* Ni2ZrAl (Fm-3m): rVV10 formation energy -0.6 eV per atom